Calculations on ordered Mg0.6Zn0.4O in R-3m, #166 (external pressure of 2 GPa) with PBE+U yield a m_e* of 0.32 m0.

With DFT (r2SCAN), we obtain for In2AlN3 in R3 a m_e* of 0.14 m0.

Calculations on Ga3P2As in Imm2, #44 (uniaxial strain ∥ [001]: +2.4%) with DFT (r2SCAN) (remark: doubtful) yield a m_e* of 0.10 m0.

With DFT (r2SCAN), we obtain for ordered Mg0.5Zn0.5Al2O4 in F-43m, #216 a m_e* of 0.38 m0.

Calculations on InLiMoO4 in Cm, #8 with DFT (PBE) (remark: doubtful) yield a m_e* of 2.60 m0.

Calculations on ordered W0.5Mo0.5Se2 in C2/m, #12 (uniaxial strain ∥ [010]: -4.5%) with GFN1-xTB (tight binding) (remark: doubtful) yield a m_e* of 0.67 m0.

With DFT (PBEsol), we obtain for ScInGa2O6 in R3, #146 a m_e* of 0.28 m0.

Calculations on ordered In0.5Ga0.5S in P-6m2, #187 with PBE+D3 yield a m_e* of 0.16 m0.

With WC, we obtain for PbFCl-type SrFBr a m_e* of 0.51 m0.

Calculations on BaFCl in P4/nmm, #129 (-1% (100) biaxial strain) with AM05 yield a m_e* of 0.60 m0.

With DFT (LDA), we obtain for HgZn2S3 in P3m1, #156 (+1% biaxial (0001) strain at constant perpendicular cell length) a m_e* of 0.09 m0.

Calculations on ordered Ga0.5Al0.5As in P3m1, #156 (external pressure of 1 GPa) with MS2 yield a m_e* of 0.11 m0.

Calculations on ZrGeO4 in Pmn21, #31 with DFT (PBEsol) yield a m_e* of 0.39 m0.

With WC, we obtain for HfZr2SiO8 in I-4, #82 a m_e* of 2.71 m0.

With DFT (PBE), we obtain for SrPbTi2O6 in P4/mmm (remark: doubtful) a m_e* of 0.65 m0.

Calculations on ordered GaP0.4As0.2Sb0.4 in Cm, #8 (uniaxial strain ∥ [001]: -1.5%) with DFT (PBEsol) yield a m_e* of 0.16 m0.

With DFT (PBEsol), we obtain for CdSbGaS4 in I-4, #82 a m_e* of 0.50 m0.

With PBE+D3(BJ), we obtain for CdSnO2 in P4/nmm, #129 (external pressure of 1.5 GPa) a m_e* of 0.62 m0.

With revPBE, we obtain for K5TeCl3 in P-62m a m_e* of 0.50 m0.

Calculations on InAlO3 in R32, #155 (uniaxial strain ∥ [1-100]: +2.25%) with DFT (LDA) yield a m_e* of 0.26 m0.

Calculations on ordered Al0.25Ga0.75BNP in P-6m2, #187 (+3% (0001) biaxial strain) with PBE+D3 (remark: doubtful: the gap is so narrow that the bands may be inverted) yield a m_e* of 0.12 m0.

Calculations on NaMg4LaBi4 in P2/m, #10 with PBEsol+D3(BJ) yield a m_e* of 0.20 m0.

Calculations on cinnabar (HgS) in P3221, #154 (-2% (0001) biaxial strain) with PBE+D3(BJ) yield a m_e* of 0.69 m0. Measurements on unstrained HgS (zinc blende, F-43m) find an electron mass of 0.05 m_e.

Calculations on CuInBr4 in C2/m, #12 (lattice fixed to that of CuGaBr4) with PBE+D3(BJ) (remark: doubtful) yield a m_e* of 0.78 m0.

Calculations on SnSi5Ge6 in C2, #5 (uniaxial strain ∥ [010]: +2%) with AM05 yield a m_e* of 0.26 m0.

Calculations on HgBr in I4/mmm with optB88-vdW yield a m_e* of 0.34 m0.

With GLLB-SC, we obtain for LiCl in Fm-3m, #225 (external pressure of 3 GPa) a m_e* of 0.46 m0.

With revPBE, we obtain for ordered Ba0.5Sr0.5TiO3 in P4/mmm, #123 a m_e* of 0.57 m0.

Calculations on ordered Sn0.5Ge0.5S2 in I-4, #82 with mBJ yield a m_e* of 0.54 m0.

With DFT (PBEsol), we obtain for Ga3PAs2 in P3m1 (-2% uniaxial strain along [1-100]) (remark: doubtful) a m_e* of 0.11 m0.

With DFT (PBE), we obtain for SnSi2O6 in C2, #5 (-0.8% (001) biaxial strain) a m_e* of 0.57 m0.

Calculations on ordered Ge1.5Si1.5N4 in C2, #5 (+2.4% (010) biaxial strain) with DFT (PBE) yield a m_e* of 0.32 m0.